First-principles data

Compound	Symmetry	System	Functional	Remark	Result
NiSi	Pnma	Ga migration by the vacancy mechanism, on Si's site, paired with a vacancy of Si, axes b < a < c	r²SCAN	this method missed its lab check; an upper bound	activation energy of diffusion at a fixed vacancy concentration 1.53 eV
BN	F-43m	C on B's site next to interstitial H, charge 0, atom: C with 1 H at 1.08 Å and 3 N at 1.48 Å, part of the defect	r2SCAN ΔSCF	such values missed their lab check	core-level C 1s binding-energy shift (relative to C on N's site at charge -1) 5.45 eV; initial-state part of the C 1s shift (relative to C on N's site at charge -1) 5.47 eV; final-state (screening) part of the C 1s shift (relative to C on N's site at charge -1) -0.02 eV
cyclo[CH(SiH3)CHCHCHCH](ads) → C5H5(ads) + SiH3(ads) over Si-terminated NiSi2 (111)	-	-	rev-vdW-DF2	this method missed its lab check	activation barrier from the adsorbed reactant 1.37 eV; energy of the transition state relative to the gas-phase reactant 0.04 eV
gaseous TeBr(NH2)	-	name: amidobromotellurium	B2GP-PLYP-D3(BJ)//ωB97X-D3(BJ)	not checked against measurements	vertical ionization energy 8.41 eV; adiabatic ionization energy 8.20 eV; vertical electron affinity 0.30 eV; adiabatic electron affinity 1.53 eV; anion vertical detachment energy 2.57 eV